According to HSE06 hybrid DFT, intermetallic Nb5Mo4Co(110) (P4/mmm) (thickness t = 4.5 Å) has a work function φ of 4.43 eV.

At the HSE06 hybrid DFT level, intermetallic AuCuNi3Sn2(010) (Cm) (thickness t = 9.8 Å) shows a work function φ of 4.53 eV.

According to r2SCAN+rVV10, intermetallic MgTi5(11-20) (P-6m2) (thickness t = 8.8 Å) has a work function φ of 3.44 eV.

At the r2SCAN+D3(BJ)-ATM level, the (010) surface of AgCu3Au4Sn4 (C2/m) (6.5 Å film) (remark: doubtful: the k-mesh, or the interpolation on it, may be too coarse) shows a work function φ of 4.47 eV.

At the HSE06 hybrid DFT level, the (001) surface of strontium copper oxide SrCuO4 (P-1) (thickness t = 18.4 Å) (remark: doubtful) shows a work function φ of 5.33 eV.

At the DFT (PBEsol) level, the (11-20) surface of zirconium aluminum nitride Zr2AlN (R-3m) (thickness t = 4.8 Å) shows a work function φ of 3.45 eV.

At the r2SCAN meta-GGA level, intermetallic W3RuIr2(101) (P4/mmm) (thickness t = 10.7 Å) shows a work function φ of 4.57 eV.

According to HSE06 hybrid DFT, intermetallic CuInSn(11-20) (R-3m) (thickness t = 8.9 Å) has a work function φ of 4.24 eV.

At the r2SCAN meta-GGA level, a 2D form of CoSeBr (Pmmn) (2-layer) shows a work function φ of 6.04 eV.

At the DFT (PBEsol) level, the (110) surface of Pb6S5 (C2/m) (5.9 Å film) shows a work function φ of 3.16 eV.

According to r2SCAN meta-GGA, the (001) surface of Li4IrO5 (I4/m) (7.8 Å film) has a work function φ of 4.79 eV.

At the HSE06 hybrid DFT level, rock salt yttrium antimonide(001) (Fm-3m) (thickness t = 18.4 Å) shows a work function φ of 4.15 eV.